First-principles data

[SCAN] Al2 Fe1 Mn1 (#123): electronic DOS in a window of about ±0.2 eV centered on the Fermi energy = 0.728 states/eV per atom, ⟨v_F⟩ = 3.452 10⁵ m/s, spin polarization around the Fermi energy = -30.97 %, largest atomic spin magnetic moment = 2.983 μB
[PBE] HfCo3P2 (P6/mmm): lattice parameter a = 4.984 angstrom, c-axis length = 3.440 angstrom, theoretical density = 9.361 g/cm^3, mean nearest-neighbour distance = 2.348 angstrom
[vdW-DF-cx] Cu3 Mg1 O4 (#215), at 4 gigapascals: electronic DOS in a window of about ±0.2 eV centered on the Fermi energy = 1.039 states/eV per atom, spin polarization around the Fermi energy = -4.99 %, largest atomic spin magnetic moment = 0.222 μB
[PBE+D3(BJ)] Cu2 Li1 P2 (#139): electronic DOS in a window of about ±0.2 eV centered on the Fermi energy = 0.187 states/eV per atom
[EAM (force field)] Co1 Fe4 Ni4 Pt1 (#6): volume per atom = 11.4 Å³ per atom
[SevenNet-0 (machine-learned potential)] Cl12 Cs4 Ge1 Ti1 (#166): formation energy = -1.72 eV/atom
[PBE] La4 Ni3 O8 (#139), ε_biax = +2% in the (001) plane, all other strains zero: mean nearest-neighbour distance = 2.191 angstrom, shortest center-to-vertex distance in the La coordination polyhedron = 2.387 angstrom, d_max from La to its first coordination shell = 2.671 angstrom
[HSE06+D3(BJ)] Bi2O2S (I4/mmm): theoretical smallest direct gap = 2.325 eV